Calculations on ordered Sn$_{0.125}$Si$_{0.875}$ (Pm) (ε$_{biax}$ = +1.5% in the (100) plane) with PET-OMat-S (machine-learned potential) (remark: without LO-TO splitting) yield a top zone-centre optical mode of 478 1/cm.
With GGA-PBEsol, we obtain for ordered In$_{0.75}$Ga$_{0.25}$Se (Cmmm) (in the In$_{3}$GaTe$_{4}$ lattice) (remark: without LO-TO splitting) a top zone-centre optical mode of 124 1/cm.